vacuum-separated ZrO$_2$ (100) slab containing 6 cation planes and constructed from the non-centrosymmetric orthorhombic structure (space group Pca2_1), polar axis c, bare 1×2 supercell (51 Å²), 2 Sc_Zr and 1 V_O in the middle layers by one-shot HSE06 on r2SCAN+rVV10 orbitals and geometries (remark: not checked against measurements; includes a rearrangement of a face) → solution energy of Sc taking up bixbyite Sc$_2$O$_3$ and giving off monoclinic ZrO$_2$ 0.558 eV per Sc